Simulation summary

## monoclinic PbSnCa4O8 (P2/m), (100) in-plane biaxial strain of -3%, no out-of-plane cell relaxation
DFT-r2SCAN results
remark: doubtful
harmonic average of the effective mass of holes over crystal directions: 1.894 m_e

## orthorhombic MoW3Se4Te4 (Pmm2), [001] axis strained uniaxially by -2%
PBE+D3(BJ) results
remark: doubtful
harmonic average of the effective mass of holes over crystal directions: 0.571 m_e

## orthorhombic Hf2SrBaO6 (Pmm2), at a pressure of 3 GPa
DFT-PBEsol results
remark: doubtful
harmonic average of the effective mass of holes over crystal directions: 1.199 m_e

## hexagonal Ba2H3NO6 (P-62m)
PBE+D4 results
remark: doubtful
harmonic average of the effective mass of holes over crystal directions: 1.494 m_e

## tetragonal HfZrPb2O6 (P4/mmm), at the lattice parameters of Pb2ZrTiO6
AM05 results
harmonic average of the effective mass of holes over crystal directions: 0.434 m_e

## tetragonal SnHf2SiO8 (I-4m2)
DFT (LDA) results
remark: doubtful
harmonic average of the effective mass of holes over crystal directions: 3.433 m_e

## InGaSe2 (R3m)
PBE+D3 results
remark: doubtful: the gap is so narrow that the bands may be inverted
harmonic average of the effective mass of holes over crystal directions: 0.112 m_e

## rhombohedral Al2YLuO6 (R32), at a pressure of 3 GPa
DFT-r2SCAN results
harmonic average of the effective mass of holes over crystal directions: 0.936 m_e